[DFT-HSE06] Lu2Ge2O7 [C2/m], (110) surface, 5.4 Å film: computed min. direct gap = 5.030 eV
[DFT-r2SCAN] MnSn2 [I4/mcm], Ir substituting for Sn, 1 in 16 (remark: doubtful): energy of substitution = 0.76 eV
[DFT-r2SCAN] V [Fd-3m], (001)-oriented surface, film thickness 6.3 Å: average DOS within approximately ±0.2 eV of the Fermi level = 0.859 states/eV per atom
[DD-r2SCANH] CsNaGeF6 [C2]: computed electronic band gap = 12.49 eV
[DFT-PBEsol] Pd2Ni2SnGe [P-1]: mean atomic volume = 14.5 Å^3/atom
[vdW-DF-C09] HfTiMoNi [P4mm], (110)-oriented surface, film thickness 11.2 Å: vacuum work function = 3.91 eV
[DFT-HSE06] V8Pt [I4/mmm], (101)-oriented surface, film thickness 8.6 Å (remark: doubtful: it includes the strain energy of another functional's geometry): surface energy σ = 2.82 J/m^2
[DFT-r2SCAN] Mn2FeAl3 [P4/mmm], (110)-oriented surface, film thickness 4.0 Å: vacuum work function = 4.59 eV